Computed values

rhombohedral ScF3 [R-3c, #167] by HSE06 => ε∞ 2.04, n 1.43, optical anisotropy Δn 0.002, normal-incidence reflectivity from ε∞ 0.031, electronic contribution to the polarizability 3.92 Å³ per formula unit; vs experiment: ScF3 (Pm-3m): refractive index 1.401 (at 589 nm)
Ba2ZnS3 [Pnma, #62] by r²SCAN and r²SCAN+rVV10 => ε∞ 5.01, lattice contribution to the static dielectric constant 7.01, n 2.24, optical anisotropy Δn 0.038, normal-incidence reflectivity from ε∞ 0.146, electronic contribution to the polarizability 21.7 Å³ per formula unit
KMoO(PO4)Cl [P4/nmm] by HSE06 => ε∞ 2.81, n 1.68, optical anisotropy Δn 0.054, normal-incidence reflectivity from ε∞ 0.064, electronic contribution to the polarizability 13.8 Å³ per formula unit
MgSbAsO6 [P-31c, #163] by HSE06 => ε∞ 3.41, n 1.85, optical anisotropy Δn 0.197, normal-incidence reflectivity from ε∞ 0.089, electronic contribution to the polarizability 10.3 Å³ per formula unit
CuAlO(AsO4) [P21/c] by r²SCAN and HSE06 => ε∞ 2.88, lattice contribution to the static dielectric constant 2.95, n 1.70, optical anisotropy Δn 0.091, normal-incidence reflectivity from ε∞ 0.067, electronic contribution to the polarizability 9.56 Å³ per formula unit; vs experiment: refractive index 1.718 (at 589 nm, middle principal value)
Cs2CdV2O6Cl2 [Cm, #8] by r2SCAN => ε∞ 3.19, lattice contribution to the static dielectric constant 6.46, n 1.79, optical anisotropy Δn 0.087, normal-incidence reflectivity from ε∞ 0.079, electronic contribution to the polarizability 27.7 Å³ per formula unit
BaPdCr2O8 [P-3, #147] by HSE06 => ε∞ 4.51, n 2.12, optical anisotropy Δn 0.183, normal-incidence reflectivity from ε∞ 0.130, electronic contribution to the polarizability 23.0 Å³ per formula unit
ZnNiFe4O8 [R3m, #160] by r²SCAN+U and HSE06 => ε∞ 5.02, lattice contribution to the static dielectric constant 9.01, n 2.24, optical anisotropy Δn 0.067, normal-incidence reflectivity from ε∞ 0.146, electronic contribution to the polarizability 20.3 Å³ per formula unit
MgRhAsO6 [P-31c, #163] by PBEsol+U => ε∞ 38.5, lattice contribution to the static dielectric constant 11.6, n 6.21, optical anisotropy Δn 3.062, normal-incidence reflectivity from ε∞ 0.522, electronic contribution to the polarizability 20.7 Å³ per formula unit
Sr2MgAsP [Cmc21, #36] by r²SCAN and r²SCAN+rVV10 => ε∞ 7.16, lattice contribution to the static dielectric constant 6.39, n 2.68, optical anisotropy Δn 0.064, normal-incidence reflectivity from ε∞ 0.208, electronic contribution to the polarizability 22.2 Å³ per formula unit
DyMoO4Br [P-1, #2] by HSE06 => ε∞ 3.61, n 1.90, optical anisotropy Δn 0.098, normal-incidence reflectivity from ε∞ 0.096, electronic contribution to the polarizability 13.7 Å³ per formula unit
K2NiO2 [I4/mmm] by r²SCAN+U and HSE06 => ε∞ 2.78, lattice contribution to the static dielectric constant 3.23, n 1.67, optical anisotropy Δn 0.179, normal-incidence reflectivity from ε∞ 0.063, electronic contribution to the polarizability 8.75 Å³ per formula unit